First-principles data

HSE run on MgSnNb2O8 in Amm2, orthorhombic finished: theoretical minimum vertical band gap = 3.427 eV
HSE06+D3(BJ) run on HgZn3Se2Te2 in P3m1, trigonal, ε_biax = -3% in the (0001) plane finished: theoretical minimum vertical band gap = 0.206 eV